- ScOsB₂ in Pnma, no. 62: r2SCAN volume 11 A^3/atom
- Mg₄Zr in I4/mmm, no. 139: r2SCAN volume 22 A^3/atom
- InCrCl₃ in Pm-3m, no. 221: HSE06 computed Eg (one spin channel) 4.31 eV
- K4Ce3InS8 in R-3m: r²SCAN+rVV10 total magnetic moment per atom 0.2 μ_B/atom
- Sr₃Ir₂Ga₃ in Cmcm, no. 63: r2SCAN interband part of Im ε(ω) at a photon energy of 3 eV 8.8, interband part of Im ε(ω) at a photon energy of 5 eV 4.2
- La5NiZn2 in Pbam: r2SCAN NN La–Ni separation 2.52 Å, NN La–Zn separation 3.07 Å
- Sc₃Ta₂NbC₆ in C2/m, no. 12: r2SCAN per-atom electron population of the occupied Sc(3d) states 1.8, per-atom electron population of the occupied Ta(5d) states 3.5, per-atom electron population of the occupied Nb(4d) states 3.8, per-atom electron population of the occupied C(2p) states 3.3, C 2p-band center vs. EF (occupied states) -2.87 eV
- MnCu₆Ga in P-6m2, no. 187: r2SCAN per-atom electron population of the occupied Ga(4p) states 3.0, Ga 4p-band center vs. EF (occupied states) -4.10 eV
- BaSrMg₁₀ in Pmmm, no. 47: r2SCAN NN Mg–Mg separation 3.07 Å, NN Sr–Mg separation 3.58 Å, NN Ba–Mg separation 3.65 Å
- LaAgSnSe₃ in P2₁/m, no. 11: r²SCAN+rVV10 C11 63.4 GPa, C12 36.0 GPa, C13 26.4 GPa, C22 100 GPa, C23 26.2 GPa, C33 84.9 GPa
- Ba₂Au₃Ga₄Si in P-4m2, no. 115: r2SCAN perceptual lightness L* 80, a* (CIELAB colour) 0.00, b* value 5, chroma C* 5
- Cu14AuSn in Amm2: r2SCAN per-atom electron population of the occupied Cu(3d) states 9.8, Cu 3d-band center vs. EF (occupied states) -2.97 eV, per-atom electron population of the occupied Au(5d) states 9.7, Au 5d-band center vs. EF (occupied states) -5.74 eV, per-atom electron population of the occupied Sn(5s) states 1.5, Sn 5s-band center vs. EF (occupied states) -8.60 eV
- LaTi₄S₈ in R-3m, no. 166: r2SCAN NN Ti–S separation 2.43 Å, NN La–S separation 2.84 Å
- Li₃MnTeO₆ in C2, no. 5: HSE06 computed minimum vertical gap between the valence and conduction bands 3.60 eV, computed band-gap energy (incl. SOC) 3.58 eV
- RhAg₄Zn₅ in P4/mmm, no. 123: r2SCAN ωp 6.91 eV, rms electron group velocity at EF 10.8 ×10⁵ m/s, interconnect figure of merit ρλ 11.6 ×10⁻¹⁶ Ω m², minimum plasma frequency 6.54 eV, max. plasma freq. 7.09 eV, ρ × λ (best axis) 10.7 ×10⁻¹⁶ Ω m²
- Ir₂ZnGa in P4/mmm, no. 123: r2SCAN shear modulus of elasticity 108 GPa, Young's modulus 281 GPa, ν 0.31, mass density 15.8 g cm⁻³, bulk modulus of elasticity 242 GPa, universal anisotropy index A^U 0.07
- RaSr₃I₈ in R-3m, no. 166: r²SCAN+rVV10 average Bader charge of Ra 1.54 e, average Bader charge of Sr 1.55 e, average Bader charge of I -0.77 e
- Sr₂Pt₇Ga₁₂ in P-6, no. 174: r2SCAN heat of formation -0.7 eV/atom
- AlCmO₃ in R-3c, no. 167: r2SCAN energy offset ΔE to the next same-spin valence band 0.01 eV
- SrPd₅P₃ in Cmcm, no. 63: r2SCAN real dielectric function ε1(633 nm) -1.7, imaginary part of the dielectric constant at a wavelength of 633 nm 18
- CsMgUSe3 in P21/m: r²SCAN+rVV10 NN Mg–Se separation 2.51 Å, NN U–Se separation 2.90 Å, NN Cs–Se separation 3.62 Å
- Mg₃ZnAl in C2/m, no. 12: r2SCAN bulk modulus 50 GPa
- MgGaAl in Pnma: r2SCAN electronic density of states at the Fermi level N(EF) 0.28 per eV per atom
- ScGeO in P4/nmm, no. 129: HSE06 computed band gap Eg 0.0 eV
- Ru2InSi in P4/mmm: r2SCAN electronic density of states at the Fermi level N(EF) 0.53 per eV per atom
- Zr3Pd2Al in P4/mmm: r2SCAN interband part of Im ε(ω) at a photon energy of 3 eV 11, interband part of Im ε(ω) at a photon energy of 5 eV 10
- BiInSe₃ in Cmc2₁, no. 36: r²SCAN+rVV10 pressure derivative of the band gap -177 meV/GPa, computed volumetric deformation potential of the energy gap 4.34 eV, bulk modulus of elasticity 24.6 GPa
- Heusler YAu2In in Fm-3m: r2SCAN optical absorption per unit volume of a small spherical particle in water between 400 and 700 nm 29 μm²/μm³, optical absorption per unit volume of a small spherical particle in water between 700 and 1350 nm 2.8 μm²/μm³
- Rh₂Zn in Cm, no. 8: r2SCAN NN Rh–Zn separation 2.61 Å, NN Rh–Rh separation 2.62 Å
- Hf₂ON₂ in P1, no. 1: r2SCAN energy above the convex hull 0.0 meV per atom, atomisation energy per atom 7.50 eV/atom, mass density 10.49 g cm⁻³, formation energy E_f calculated with spin–orbit coupling (SOC) -2.465 eV/atom
- TaNb₁₂Pd₃ in Pmmm, no. 47: r2SCAN per-atom electron population of the occupied Ta(5d) states 3.9, Ta 5d-band center vs. EF (occupied states) -1.90 eV, per-atom electron population of the occupied Nb(4d) states 4.2, Nb 4d-band center vs. EF (occupied states) -2.01 eV, per-atom electron population of the occupied Pd(4d) states 9.0, Pd 4d-band center vs. EF (occupied states) -3.95 eV
- Y2TeSe in P63/mmc: r²SCAN+rVV10 reflectivity at 450 nm 30 %, reflectivity at 550 nm 49 %, reflectivity at 633 nm 54 %, reflectivity at 650 nm 55 %